Computed values

Mg-Al-In compound Mg$_{10}$Al$_3$In (Cm) by PET-MAD-S 1.6 (machine-learned potential) -> K$_0$ 46 GPa
Ti-Pd-Zn compound Ti$_2$PdZn (P4mm) by DFT-PBE -> K$_0$ 132 GPa
Ag-Cu-Al compound Ag$_2$CuAl (P3m1) by DFT-PBEsol -> K$_0$ 122 GPa
CoAg (P4/nmm) by PET-OMat-S (machine-learned potential) -> K$_0$ 115 GPa
Cs$_2$RbTaO$_8$ (cesium rubidium tantalum oxide) (I-42m) by MACE-MPA-0 (machine-learned potential) -> K$_0$ 34 GPa
Zr$_4$As$_5$P$_3$ (Pm) by PET-OMat-S (machine-learned potential) -> K$_0$ 115 GPa
Ni-Al compound Ni$_3$Al$_4$ (R-3m) by EAM (force field) (remark: doubtful: it relaxed to a cell whose proportions differ from the given one's by over 8%) -> K$_0$ 75 GPa
HfMoN$_2$ (hafnium molybdenum nitride) (P-6m2) by MACE-MPA-0 (machine-learned potential) -> K$_0$ 280 GPa
CdHgZnTe$_3$ (cadmium mercury zinc telluride) (P1) by Stillinger-Weber (force field) -> K$_0$ 46 GPa
InBP2 (R3m) by MACE-MPA-0 (machine-learned potential) -> K$_0$ 72 GPa
Cu$_2$SSe (P3m1) by PET-MAD-S 1.6 (machine-learned potential) -> K$_0$ 72 GPa
SnSi$_4$C$_5$ (Cm) by PET-OMAD-S (machine-learned potential) -> K$_0$ 193 GPa